First-principles data

1. TaGa11La6O28 (space group C2): r²SCAN mh* (∥ b) 5.7 m0, mh at 13° to the (001) plane normal 15 m0, effective hole mass along a direction 13° from the a axis 35 m0